Calculated properties

PBEsol+D3(BJ) run on CdMgGa4O8 (F-43m) finished: calculated minimum direct band gap = 2.308 eV